Simulation summary

## MgIn2O4 (Imma), Ag substituting for Mg, 1 in 4
r²SCAN+D4 results
total spin magnetic moment of the cell: 1 μB
largest atomic spin magnetic moment: 0.452 μB

## Mg2La3Ag (P4/mmm), (101) surface, 11.0 Å film
SG4 results
work function φ: 2.76 eV

## V₂Ni₃ (#63), (100) slab, 19.0 Å film
PBEsol results
DOS within ~0.2 eV of EF: 1.101 states/eV per atom
spin polarization near the Fermi level: -4.30 %
largest atomic spin magnetic moment: 0.800 μB

## Hf₃Rh₂NiGa₃ (#189), (10-10) slab, 12.3 Å film
r2SCAN results
mean NN distance: 2.584 angstrom
film thickness t from the outermost nuclear positions: 10.54 angstrom
minimum atomic pair distance r_min: 2.465 angstrom

## Co₃Si (#139)
r²SCAN-L results
DOS within ~0.2 eV of EF: 1.139 states/eV per atom
mean Fermi velocity ⟨vF⟩: 2.219 10⁵ m/s
spin polarization near the Fermi level: -59.52 %
largest atomic spin magnetic moment: 1.344 μB

## Zn₂SeTe (#156), Br_Te defect (site 4 of 4), 1 in 12
r²SCAN+D3(BJ)-ATM results
remark: doubtful: it includes the strain energy of another functional's geometry
substitution energy E_sub: 0.89 eV

## HfNi₄Si₂ (#136), Hf_Ni× defect, 28-atom cell, from the pure elements
PET-OMat-S (machine-learned potential) results
E_f: 1.05 eV

## Ba₃HfSn₂O₉ (#164), Na_Ba defect (site 2 of 2), 1 in 9
r2SCAN results
a-axis length: 5.851 angstrom
unit-cell parameter c: 7.175 angstrom
average of the 12 shortest interatomic distances from the doping site: 2.962 angstrom
relative change in mean atomic volume: -0.482 %

## antifluorite Mg₂Ge (#225), Ge_Mg× defect, 24-atom cell
r2SCAN results
computed highest occupied to lowest unoccupied eigenvalue gap: 0.000 eV

## Y₂ScAu (#44), (010) slab, 12.7 Å film
LDA results
DOS within ~0.2 eV of EF: 1.569 states/eV per atom

## NaO (#194), (11-20) slab, 9.2 Å film
r2SCAN results
valence band maximum below the vacuum level: 3.37 eV

## YGaF₆ (#225), V_Ga× defect, 32-atom cell
HSE06 results
computed largest eigenvalue gap in the neighborhood of the Fermi level: 7.144 eV
computed highest occupied to lowest unoccupied eigenvalue gap: 0.816 eV
total spin magnetic moment of the cell: 3 μB
largest atomic spin magnetic moment: 0.510 μB